{"formula": "amorphous InGaZnO4 (cooled at 270 K/ps)", "case": "H atom (neighbours Zn at 1.79 Å (which has 4 O), In at 2.06 Å (4 O); nearest O at 2.43 and 2.52 Å) with the most spin in its sphere at interstitial H (charge 0; as H on metal; nearest metals Zn at 1.8 Å, In at 2.1 Å, In at 2.7 Å, Ga at 3.2 Å and In at 3.5 Å)", "xc": "DFT-r2SCAN", "remark": "a learned potential made the glass; the structure isn't a minimum in HSE06; this form is never the stable one in HSE06", "isotropic ¹H hyperfine coupling [MHz]": 673, "principal ¹H hyperfine value (smallest in size) [MHz]": 670, "principal ¹H hyperfine value (middle in size) [MHz]": 672, "principal ¹H hyperfine value (largest in size) [MHz]": 677}